Simulation summary

transition-state theory on ωB97M-V//r2SCAN+rVV10 predicts that the reaction HfCl4 → HfCl3* + Cl* on amorphous InGaZnO4 with 6.9 OH per nm² (1.16 nm² cell, gas at 10 Pa) (remark: r2SCAN+rVV10 missed its lab check on sticking probabilities; a lower path may exist; an unconfirmed saddle; one patch of a glass that a learned potential made; other bonds change too; the slab has a lower form; with estimated vibrations) has a log k_b (base 10, backward reaction, s⁻¹) at 250 °C of -1.6.